- Mg₂CdZnSe₂S₂ in No. 8: vdW-DF3-opt1 excess enthalpy over a mechanical mixture of Cm Mg₂CdZnSe₄ and Cm Mg₂CdZnS₄ 3.071 meV per atom